NbMn2Ni9 (P4/mmm) / r2SCAN+DMFT at 600 K with a fixed double counting / sensitivity of the electrical resistivity to a factor-of-ten decrease in the assumed scattering rate 16 % / DMFT-calculated S²/ρ in the PM phase at 600 K 2.8 μW/(cm K²) / paramagnetic DMFT electronic thermal conductivity at 600 K 12.0 W/m-K
Co1 Fe4 Sn1 (P4/mmm) / r2SCAN+DMFT at 600 K with a fixed double counting / sensitivity of the electrical resistivity to a factor-of-ten decrease in the assumed scattering rate 6 % / DMFT-calculated S²/ρ in the PM phase at 600 K 0.0 μW/(cm K²) / paramagnetic DMFT electronic thermal conductivity at 600 K 12.0 W/m-K